DFT results

DFT-PBE predicts that GaAl5P3As3 (space group Cm) (remark: doubtful) has an electron effective mass of 0.34 mₑ.
DFT-r2SCAN gives KMgNiO<sub>6</sub>I (space group P312) (+1.2% biaxial strain in the (0001) plane) an electron effective mass of 0.69 mₑ.
DFT (LDA) predicts that ordered Ba<sub>0.5</sub>Sr<sub>0.5</sub>ZrO<sub>3</sub> (space group Amm2) (-1.2% uniaxial strain along [001]) has an electron effective mass of 0.55 mₑ.
DFT-PBE gives hafnia (space group P4<sub>2</sub>/nmc) an electron effective mass of 0.86 mₑ.
SCAN predicts that Ba2CaMoO6 (space group Fm-3m) (+1.5% biaxial strain in the (001) plane) has an electron effective mass of 0.93 mₑ.
DFT-r2SCAN gives cristobalite-type boron phosphate (space group I-4) an electron effective mass of 0.56 mₑ.
DFT-PBE predicts that HfSiC<sub>2</sub> (space group P6<sub>3</sub>mc) has an electron effective mass of 0.50 mₑ.
DFT-PBEsol gives aluminium niobate (space group P2<sub>1</sub>) (remark: doubtful) an electron effective mass of 2.54 mₑ.
DFT-PBE predicts that M'-LuTaO4 (space group P2/c) (+3% biaxial strain in the (001) plane, other dimensions held) has an electron effective mass of 2.42 mₑ.
DFT (LDA) gives cesium peroxide (space group Immm) an electron effective mass of 0.46 mₑ.
DFT-PBE predicts that ordered NaTa<sub>0.5</sub>Nb<sub>0.5</sub>O<sub>3</sub> (space group Fm-3m) (remark: doubtful) has an electron effective mass of 0.41 mₑ.
r2SCAN+D3(BJ) predicts that PHF<sub>2</sub> (space group P2<sub>1</sub>2<sub>1</sub>2<sub>1</sub>) (remark: doubtful) has an electron effective mass of 0.77 mₑ.
DFT (LDA) predicts that 3R-molybdenum disulphide (space group R3m) has an electron effective mass of 0.59 mₑ. Measurements on MoS2 (P63/mmc) find an electron mass of 0.85 m_e (approximate, electron-doped surface layer, density of order 1e13 cm-2, ARPES).
DFT-r2SCAN gives a free-standing 2D crystal of MoSTe (+2% uniaxial strain along a shortest lattice vector, other dimensions held) an electron effective mass of 0.56 mₑ.
DFT-PBEsol predicts that Ga<sub>5</sub>AlP<sub>6</sub> (space group Pm) (-1.5% biaxial strain in the (001) plane) (remark: doubtful) has an electron effective mass of 0.37 mₑ.
DFT-r2SCAN predicts that ordered Sn<sub>0.25</sub>Ge<sub>0.5</sub>Si<sub>0.25</sub>O<sub>2</sub> (space group C2/m) (-0.5% biaxial strain in the (001) plane) has an electron effective mass of 0.29 mₑ.
PBE+D3(BJ) gives β-indium monoselenide (-1.5% biaxial strain in the (0001) plane) an electron effective mass of 0.09 mₑ. As measured, unstrained InSe (phase not stated) has an electron mass of 0.143 m_e.
AM05 predicts that ordered Ba<sub>0.5</sub>Sr<sub>0.5</sub>TiO<sub>3</sub> (space group P4mm) (+1.5% biaxial strain in the (001) plane) has an electron effective mass of 0.58 mₑ.
DFT-PBE predicts that a free-standing 2D crystal of ordered In<sub>0.375</sub>Ga<sub>0.625</sub>Se (-1% biaxial strain in its plane) has an electron effective mass of 0.16 mₑ.
DFT-PBE gives GaAlO<sub>3</sub> (space group Cm) an electron effective mass of 0.31 mₑ.
DFT-PBEsol predicts that Zn<sub>7</sub>S<sub>6</sub>Se (space group Imm2) (-1.5% biaxial strain in the (001) plane, other dimensions held) has an electron effective mass of 0.16 mₑ.
DFT-PBE gives InB2N3 (space group Cm) an electron effective mass of 0.54 mₑ.
mBJ predicts that ScBiAl<sub>2</sub>O<sub>6</sub> (space group R3) has an electron effective mass of 0.74 mₑ.
r2SCAN+rVV10 predicts that Sc2AlGaN4 (space group P-1) (P-1 order with 80% unlike pairs) has an electron effective mass of 0.43 mₑ.
rSCAN predicts that BaPbTi<sub>2</sub>O<sub>6</sub> (space group P4/mmm) (on the lattice of SrPbTi2O6) (remark: doubtful) has an electron effective mass of 0.66 mₑ.
SCAN gives scandium aluminate (space group R3c) (-1% uniaxial strain along [1-100]) (remark: doubtful) an electron effective mass of 2.56 mₑ.
DFT-PBEsol predicts that SnSi<sub>6</sub>C<sub>7</sub> (space group R3m) (-1% biaxial strain in the (0001) plane) has an electron effective mass of 0.39 mₑ.
DFT-PBEsol predicts that Ti3GeO8 (space group P3m1) (+2% biaxial strain in the (11-20) plane) has an electron effective mass of 1.35 mₑ.
DFT (LDA) gives 6R-lead(II) iodide an electron effective mass of 0.32 mₑ.
DFT-PBE gives GaBP<sub>2</sub> (space group P-4m2) an electron effective mass of 0.35 mₑ.
DFT-PBEsol predicts that CsCu2I3 (space group Cmcm) (+2.25% biaxial strain in the (010) plane) has an electron effective mass of 0.25 mₑ.
DFT-PBEsol predicts that ordered Si<sub>0.5</sub>Ge<sub>2.5</sub>N<sub>4</sub> (space group Pm) (-1.5% uniaxial strain along [010], other dimensions held) has an electron effective mass of 0.30 mₑ.